* TaWReS₆ (Cm): vdW-DF2 electron effective mass 1.31 m_e
* Zr₂SiGeO₈ (I4̄m2): r2SCAN (remark: doubtful) electron effective mass 1.78 m_e